Computed values

Formula; Space group; Case; Theory; Remark; Result
zircon-type HfSiO4; -; Y–H defect pair (Y(Hf)–H(i)), most stable configuration of each charge state; DD-r2SCAN; "the supercell may bias an open shell's anisotropy; not checked against measurements"; "minimum eigenvalue of the elastic dipole tensor P(q = +1), electron chemical potential at the VBM (positive for a defect that expands the host) 15.4 eV; middle eigenvalue of the elastic dipole tensor, charge state +1, EF at the valence band maximum (positive for lattice expansion) 16.8 eV; elastic dipole tensor, max. principal value (q = +1, EF at VBM, > 0 for expansion) 18.8 eV"
rutile SnO2; P42/mnm; interstitial Pd, in the lowest form on its migration path; PBEsol; not checked against measurements; "minimum eigenvalue of the elastic dipole tensor P(q = +2), electron chemical potential at the VBM (positive for a defect that expands the host) 7.2 eV; middle eigenvalue of the elastic dipole tensor, charge state +2, EF at the valence band maximum (positive for lattice expansion) 15.3 eV; elastic dipole tensor, max. principal value (q = +2, EF at VBM, > 0 for expansion) 21.2 eV"